Computed values

* interstitial H at the Σ5 (310)[001] symmetric tilt grain boundary in fluorite CoSi2, most stable interstitial site, one solute atom per 0.89 nm²: DFT-r2SCAN (remark: not checked against measurements) E_seg relative to a bulk CoSi₂ interstitial site (negative = bound) -0.84 eV
* hexagonal Mg₂Cu₃Si (space group P6₃/mmc): PBEsol + Boltzmann transport (remark: the same calculation in r2SCAN missed its lab check) EMFP at 295 K, ∥ a (ρλ product / phonon-limited resistivity) 20.6 nm, λc at 295 K, electron mean free path from (ρλ)_c/ρph,c 21.7 nm, current-weighted electron mean free path along the a axis at 295 K 22.5 nm, current-weighted average electronic mean free path in the c direction at 295 K 22.2 nm
* surface step SiH₃CH₃(ads) → CH₃(ads) + SiH₃(ads) on CsCl-structured RuSi(110) with mixed Ru/Si termination: rev-vdW-DF2 (remark: not checked against measurements) ΔEr (each adsorbed species calculated separately) 0.69 eV
* alpha-quartz silicon dioxide, vacancy–Hf complex (Vac_O–Hf_Si), overall spin moment 0 μB when the defect charge is 0, 1 μB when it is -1: DFT-r2SCAN (remark: the same atoms are lower as another defect; such values missed their lab check) lattice relaxation energy in charge state 0, starting from the relaxed structure of charge state -1 1.03 eV, Huang–Rhys factor in charge state 0, starting from the geometry of charge state -1 24, effective phonon energy ħΩ in charge state 0, along the 0/-1 configuration coordinate 32 meV, lattice relaxation energy in charge state -1, starting from the relaxed structure of charge state 0 0.97 eV, Huang–Rhys factor in charge state -1, starting from the geometry of charge state 0 22, effective phonon energy ħΩ in charge state -1, along the 0/-1 configuration coordinate 33 meV
* clean surface of InGaZnO₄ in the amorphous phase, N atom (bonded to 2 C and Hf, and to Zn of the surface) of intact adsorbed Hf(NMe2)4, surface concentration Γ = 0.86 nm⁻²: HSE06 ΔSCF on r2SCAN+rVV10 geometries (remark: its lab check passed, but had no case like this; one small patch, and a learned potential made the glass; partly dissociated, with a bond stretched by over 18%) N 1s XPS binding energy referred to the vacuum level of the surface before adsorption and calibrated to a single measured peak 404.49 eV
* amorphous oxide of In and Zn in the atomic ratio 2:1, O atom (bonded to 3 In and 1 Zn; 3.23 Å from the defect) at interstitial H (charge -1; as H on metal; nearest metals In at 1.9 Å, In at 2.1 Å, In at 3.6 Å, In at 3.7 Å and In at 3.8 Å): LAK on r2SCAN geometries (remark: such values missed their lab check; a learned potential made the glass; usually not the lowest form at this charge) C_Q(¹⁷O) 1.10 MHz
* gallium(III) nitride, Ru interstitial defect (Ruᵢ), overall spin moment 0 μB when the defect charge is +2, 1 μB when it is +1: DD-r2SCAN (remark: one charge is never the lowest (negative U); such barriers missed their lab check, and real ones can be far lower) Marcus activation energy for electron capture by the defect in charge state +2 0.00 eV, classical barrier to hole trapping by the defect in charge state +1, from configuration-coordinate curves 0.98 eV, nonradiative hole capture barrier in the Marcus approximation, charge state +1 before capture 0.92 eV
* NiSi (space group Pnma), MnP-type structure, axes b < a < c, in compression along [001], other stresses relaxed: RPBE (remark: the structure may change to another form before the highest stress; not well converged with the k-mesh, so an early peak may not be real) compressive Cauchy stress at a compressive strain of 9.5% 8.14 GPa, compressive Cauchy stress at a compressive strain of 10% 8.07 GPa, compressive Cauchy stress at a compressive strain of 11% 8.17 GPa, compressive Cauchy stress at a compressive strain of 12% 8.81 GPa, compressive Cauchy stress at a compressive strain of 14% 9.88 GPa, compressive Cauchy stress at a compressive strain of 15% 10.0 GPa